largely disordered Ta3Ca on amorphous HfO2 with 4.5 O/nm² between them by r2SCAN (remark: a learned potential made the glass) -> work function of the separated electrode 3.151 eV
largely disordered ScSr on amorphous Al2O3 with 7 O/nm² between them by r2SCAN (remark: a learned potential made the glass) -> work function of the separated electrode 2.872 eV